Computed values

When Cs₂AuTaSe₄ (Fddd) is calculated with r²SCAN+rVV10, the principal EFG component V_zz at the Cs site is -5.23 ×10²¹ V/m², the EFG asymmetry parameter η at the Cs site is 0.92, the magnitude of the Cs quadrupole coupling constant is 0.434 MHz, the highest zero-field quadrupole resonance frequency of the Cs nuclei is 0.085 MHz, the principal EFG component V_zz at the Ta site is -3.73 ×10²¹ V/m² and the EFG asymmetry parameter η at the Ta site is 0.83.
We ran r²SCAN+U+rVV10 on VO(H₂PO₂)₂·H₂O (C2/c) and found that its principal EFG component V_zz at the V site is 1.65 ×10²¹ V/m², its EFG asymmetry parameter η at the V site is 0.52, its magnitude of the V quadrupole coupling constant is 2.08 MHz, its highest zero-field quadrupole resonance frequency of the V nuclei is 0.433 MHz, its principal EFG component V_zz at the P site is -2.93 ×10²¹ V/m² and its EFG asymmetry parameter η at the P site is 0.52.
We ran DFT-r2SCAN on SmMoO₄F (P2₁/c) and found that its principal EFG component V_zz at the Mo site is 5.34 ×10²¹ V/m², its EFG asymmetry parameter η at the Mo site is 0.79, its magnitude of the Mo quadrupole coupling constant is 2.84 MHz, its highest zero-field quadrupole resonance frequency of the Mo nuclei is 0.778 MHz, its principal EFG component V_zz at the F site is -2.32 ×10²¹ V/m² and its EFG asymmetry parameter η at the F site is 0.84.
When Li2Sc2NpS6 (C2/m) is calculated with DFT-r2SCAN, the principal EFG component V_zz at the Li site is 0.017 ×10²¹ V/m², the EFG asymmetry parameter η at the Li site is 0.05, the magnitude of the Li quadrupole coupling constant is 0.017 MHz, the highest zero-field quadrupole resonance frequency of the Li nuclei is 0.008 MHz, the principal EFG component V_zz at the Sc site is 0.93 ×10²¹ V/m² and the EFG asymmetry parameter η at the Sc site is 0.21.
When Mn₂NiAl (I4̄m2) is calculated with DFT-r2SCAN, the principal EFG component V_zz at the Ni site is -0.92 ×10²¹ V/m², the EFG asymmetry parameter η at the Ni site is 0.00, the magnitude of the Ni quadrupole coupling constant is 3.59 MHz, the highest zero-field quadrupole resonance frequency of the Ni nuclei is 1.79 MHz, the principal EFG component V_zz at the Al site is 0.06 ×10²¹ V/m² and the EFG asymmetry parameter η at the Al site is 0.00.
When C-type Ce₂O₃ is calculated with r²SCAN+U, the principal EFG component V_zz at the O site is -0.93 ×10²¹ V/m², the EFG asymmetry parameter η at the O site is 0.97, the magnitude of the O quadrupole coupling constant is 0.577 MHz and the highest zero-field quadrupole resonance frequency of the O nuclei is 0.153 MHz.
When Mg₅In₆Ga (Immm) is calculated with DFT-r2SCAN, the principal EFG component V_zz at the Ga site is 2.63 ×10²¹ V/m², the EFG asymmetry parameter η at the Ga site is 0.31, the magnitude of the Ga quadrupole coupling constant is 10.9 MHz and the highest zero-field quadrupole resonance frequency of the Ga nuclei is 5.52 MHz.
We ran DFT-r2SCAN on ScCu₈Ga₃ (P3m1) and found that its principal EFG component V_zz at the Sc site is -1.06 ×10²¹ V/m², its EFG asymmetry parameter η at the Sc site is 0.00, its magnitude of the Sc quadrupole coupling constant is 5.63 MHz and its highest zero-field quadrupole resonance frequency of the Sc nuclei is 1.21 MHz.
We ran DFT-r2SCAN on TmNiGa₄ (Cmcm) and found that its principal EFG component V_zz at the Ni site is -1.70 ×10²¹ V/m², its EFG asymmetry parameter η at the Ni site is 0.44, its magnitude of the Ni quadrupole coupling constant is 6.65 MHz and its highest zero-field quadrupole resonance frequency of the Ni nuclei is 3.43 MHz.
We ran r²SCAN+rVV10 on Rb2AgBrCl3 (Amm2) and found that its principal EFG component V_zz at the Br site is 35.5 ×10²¹ V/m², its EFG asymmetry parameter η at the Br site is 0.08, its magnitude of the Br quadrupole coupling constant is 265 MHz and its highest zero-field quadrupole resonance frequency of the Br nuclei is 133 MHz.
We ran DFT-r2SCAN on ZrRh₂Pt (P4/mmm) and found that its principal EFG component V_zz at the Zr site is 0.87 ×10²¹ V/m², its EFG asymmetry parameter η at the Zr site is 0.00, its magnitude of the Zr quadrupole coupling constant is 3.69 MHz, its highest zero-field quadrupole resonance frequency of the Zr nuclei is 1.11 MHz, its principal EFG component V_zz at the Rh site is -3.94 ×10²¹ V/m² and its EFG asymmetry parameter η at the Rh site is 0.02.
We ran DFT-r2SCAN on Mg₂ZnAl₂ (C2/c) and found that its principal EFG component V_zz at the Mg site is -0.58 ×10²¹ V/m², its EFG asymmetry parameter η at the Mg site is 0.49, its magnitude of the Mg quadrupole coupling constant is 2.80 MHz, its highest zero-field quadrupole resonance frequency of the Mg nuclei is 0.805 MHz, its principal EFG component V_zz at the Zn site is 3.03 ×10²¹ V/m² and its EFG asymmetry parameter η at the Zn site is 0.30.
We ran r²SCAN+U on SnV₆O₁₂ (R3̄) and found that its principal EFG component V_zz at the Sn site is 8.76 ×10²¹ V/m², its EFG asymmetry parameter η at the Sn site is 0.00, its principal EFG component V_zz at the V site is -5.58 ×10²¹ V/m², its EFG asymmetry parameter η at the V site is 0.21, its magnitude of the V quadrupole coupling constant is 7.02 MHz and its highest zero-field quadrupole resonance frequency of the V nuclei is 1.50 MHz.
When TlAgV2O6 (C2/c) is calculated with DFT-r2SCAN, the principal EFG component V_zz at the Tl site is -8.82 ×10²¹ V/m², the EFG asymmetry parameter η at the Tl site is 0.13, the principal EFG component V_zz at the Ag site is 3.49 ×10²¹ V/m², the EFG asymmetry parameter η at the Ag site is 0.47, the principal EFG component V_zz at the V site is -3.82 ×10²¹ V/m² and the EFG asymmetry parameter η at the V site is 0.38.
When ScMnPd₆ (P4/mmm) is calculated with DFT-r2SCAN, the principal EFG component V_zz at the Sc site is -0.22 ×10²¹ V/m², the EFG asymmetry parameter η at the Sc site is 0.00, the magnitude of the Sc quadrupole coupling constant is 1.16 MHz, the highest zero-field quadrupole resonance frequency of the Sc nuclei is 0.249 MHz, the principal EFG component V_zz at the Mn site is -0.09 ×10²¹ V/m² and the EFG asymmetry parameter η at the Mn site is 0.00.
When GdCrBr₆ (C2) is calculated with r²SCAN+U+rVV10, the principal EFG component V_zz at the Gd site is 5.64 ×10²¹ V/m², the EFG asymmetry parameter η at the Gd site is 0.34, the magnitude of the Gd quadrupole coupling constant is 173 MHz, the highest zero-field quadrupole resonance frequency of the Gd nuclei is 88.3 MHz, the principal EFG component V_zz at the Cr site is -0.61 ×10²¹ V/m² and the EFG asymmetry parameter η at the Cr site is 0.46.
When Zr₂Pt (I4/mcm) is calculated with DFT-r2SCAN, the principal EFG component V_zz at the Zr site is 8.07 ×10²¹ V/m², the EFG asymmetry parameter η at the Zr site is 0.72, the magnitude of the Zr quadrupole coupling constant is 34.3 MHz and the highest zero-field quadrupole resonance frequency of the Zr nuclei is 9.51 MHz.
We ran DFT-r2SCAN on Ca₂MgAg₃Al₄ (P4̄m2) and found that its principal EFG component V_zz at the Ca site is 1.68 ×10²¹ V/m², its EFG asymmetry parameter η at the Ca site is 0.24, its magnitude of the Ca quadrupole coupling constant is 1.65 MHz, its highest zero-field quadrupole resonance frequency of the Ca nuclei is 0.352 MHz, its principal EFG component V_zz at the Mg site is -0.69 ×10²¹ V/m² and its EFG asymmetry parameter η at the Mg site is 0.00.
We ran r²SCAN+rVV10 on AcI₃ (P6₃/m) and found that its principal EFG component V_zz at the Ac site is -6.07 ×10²¹ V/m², its EFG asymmetry parameter η at the Ac site is 0.00, its principal EFG component V_zz at the I site is -12.7 ×10²¹ V/m², its EFG asymmetry parameter η at the I site is 0.51, its magnitude of the I quadrupole coupling constant is 211 MHz and its highest zero-field quadrupole resonance frequency of the I nuclei is 60.3 MHz.
When Rb₂Li₂ThO₄ (C2/m) is calculated with DFT-r2SCAN, the principal EFG component V_zz at the Rb site is 3.44 ×10²¹ V/m², the EFG asymmetry parameter η at the Rb site is 0.90, the magnitude of the Rb quadrupole coupling constant is 11.1 MHz, the highest zero-field quadrupole resonance frequency of the Rb nuclei is 6.25 MHz, the principal EFG component V_zz at the Li site is 0.146 ×10²¹ V/m² and the EFG asymmetry parameter η at the Li site is 0.27.
When MgTi₆S₁₂ (C2/m) is calculated with DFT-r2SCAN, the principal EFG component V_zz at the Mg site is -0.64 ×10²¹ V/m², the EFG asymmetry parameter η at the Mg site is 0.00, the magnitude of the Mg quadrupole coupling constant is 3.08 MHz and the highest zero-field quadrupole resonance frequency of the Mg nuclei is 0.923 MHz.
We ran DFT-r2SCAN on Fe₇PtN₂ (Fm3̄m) and found that its principal EFG component V_zz at the Pt site is 0.00 ×10²¹ V/m² and its principal EFG component V_zz at the N site is 0.00 ×10²¹ V/m².
When Tl₂CdMoF₆ (Fm3̄m) is calculated with r²SCAN+U, the principal EFG component V_zz at the Tl site is 0.00 ×10²¹ V/m², the principal EFG component V_zz at the Cd site is 0.00 ×10²¹ V/m², the principal EFG component V_zz at the Mo site is 0.00 ×10²¹ V/m², the principal EFG component V_zz at the F site is 8.88 ×10²¹ V/m² and the EFG asymmetry parameter η at the F site is 0.00.
When ZrTaV₂Ge₂ (P4mm) is calculated with DFT-r2SCAN, the principal EFG component V_zz at the Zr site is -3.33 ×10²¹ V/m², the EFG asymmetry parameter η at the Zr site is 0.00, the magnitude of the Zr quadrupole coupling constant is 14.2 MHz, the highest zero-field quadrupole resonance frequency of the Zr nuclei is 4.25 MHz, the principal EFG component V_zz at the Ta site is -15.2 ×10²¹ V/m² and the EFG asymmetry parameter η at the Ta site is 0.00.
We ran r²SCAN+rVV10 on BaAg₂S₂ (I4₁/amd) and found that its principal EFG component V_zz at the S site is -7.14 ×10²¹ V/m², its EFG asymmetry parameter η at the S site is 0.23, its magnitude of the S quadrupole coupling constant is 12.0 MHz and its highest zero-field quadrupole resonance frequency of the S nuclei is 6.04 MHz.
We ran DFT-r2SCAN on LaAgIn (P6̄m2) and found that its principal EFG component V_zz at the In site is 14.9 ×10²¹ V/m², its EFG asymmetry parameter η at the In site is 0.00, its magnitude of the In quadrupole coupling constant is 278 MHz and its highest zero-field quadrupole resonance frequency of the In nuclei is 46.3 MHz.
When MgPd₅Pt₂ (Pbam) is calculated with DFT-r2SCAN, the principal EFG component V_zz at the Mg site is 0.26 ×10²¹ V/m², the EFG asymmetry parameter η at the Mg site is 0.05, the magnitude of the Mg quadrupole coupling constant is 1.24 MHz and the highest zero-field quadrupole resonance frequency of the Mg nuclei is 0.372 MHz.
We ran r²SCAN+rVV10 on NaPH₂Se₂ (C2/m) and found that its principal EFG component V_zz at the Na site is 0.72 ×10²¹ V/m², its EFG asymmetry parameter η at the Na site is 0.51, its magnitude of the Na quadrupole coupling constant is 1.81 MHz, its highest zero-field quadrupole resonance frequency of the Na nuclei is 0.944 MHz, its principal EFG component V_zz at the P site is 1.24 ×10²¹ V/m² and its EFG asymmetry parameter η at the P site is 0.35.
When La₃EuZr₄O₁₄ (R3̄m) is calculated with DFT-r2SCAN, the principal EFG component V_zz at the La site is -13.9 ×10²¹ V/m², the EFG asymmetry parameter η at the La site is 0.06, the magnitude of the La quadrupole coupling constant is 69.2 MHz and the highest zero-field quadrupole resonance frequency of the La nuclei is 14.8 MHz.
We ran r²SCAN+U on NaV(HPO₄)₂ (C2/c) and found that its principal EFG component V_zz at the Na site is -1.56 ×10²¹ V/m², its EFG asymmetry parameter η at the Na site is 0.26, its magnitude of the Na quadrupole coupling constant is 3.93 MHz, its highest zero-field quadrupole resonance frequency of the Na nuclei is 1.99 MHz, its principal EFG component V_zz at the V site is -7.27 ×10²¹ V/m² and its EFG asymmetry parameter η at the V site is 0.16.
We ran r²SCAN+rVV10 on C9H8Br2O (P21/c) and found that its principal EFG component V_zz at the O site is -16.0 ×10²¹ V/m², its EFG asymmetry parameter η at the O site is 0.98, its magnitude of the O quadrupole coupling constant is 9.92 MHz and its highest zero-field quadrupole resonance frequency of the O nuclei is 2.63 MHz.
We ran DFT-r2SCAN on Sc4IrSb (P21/m) and found that its principal EFG component V_zz at the Sb site is 15.7 ×10²¹ V/m², its EFG asymmetry parameter η at the Sb site is 0.21, its magnitude of the Sb quadrupole coupling constant is 206 MHz and its highest zero-field quadrupole resonance frequency of the Sb nuclei is 61.2 MHz.